Computed values

Compound; System; Theory; Lowest Wiberg bond order from Si to F; Highest Wiberg bond order from Si to F; Wiberg bond order from Si to hydroxide
[SiF2(OH)3]⁻ in aqueous solution; trigonal bipyramidal, singlet; ωB97M-V/SMD//B3LYP-D4 with no outer waters; 0.46; 0.48; 0.69